| compound | space group | case | theory | remark | result |
|---|---|---|---|---|---|
| Mg4Pt2PdAu | R-3m | neutral Au-on-Pt antisite, 32-atom cell | DFT (PBEsol) | - | DOS within ~0.4 eV of E$_{F}$ 0.327 states/eV per atom |
| Zr$_{3}$Ti$_{2}$Zn | P4/mmm | (110) surface plane, 8.6 Å film | PET-MAD-S 1.6 (machine-learned potential) | - | surface energy γ 1.74 J/m² |
| BaRh$_{3}$Ge$_{2}$ | P6/mmm | Al$_{Ge}$ defect, 1 in 12 | optPBE-vdW | doubtful: it includes the strain energy of another functional's geometry | substitution energy E$_{sub}$ -0.26 eV |
| CaMg$_{14}$Hf | P$\bar{6}$m2 | V$_{Mg}^{0}$ defect (next to 2 Hf and 10 Mg), 32-atom cell | hybrid DFT (HSE06) | - | DOS within ~0.4 eV of E$_{F}$ 0.470 states/eV per atom |
| Sc$_{2}$TiRh$_{3}$ | P4/mmm | (110) surface plane, 8.8 Å film | DFT (r2SCAN) | - | theoretical band gap E$_{g}$ 0.00 eV |
| CaMg$_{2}$Cu$_{4}$ | I4/mmm | (100) surface plane, 16.4 Å film | PET-OMat-S (machine-learned potential) | - | surface energy γ 1.11 J/m² |
| BaAgSn | P4/nmm | (100) surface plane, 4.9 Å film | hybrid DFT (HSE06) | - | workfunction 2.69 eV |
| TaNb$_{2}$Ru$_{5}$ | Pbam | (100) surface plane, 8.1 Å film | DFT (LDA) | doubtful: it includes the strain energy of another functional's geometry | surface energy γ 3.39 J/m² |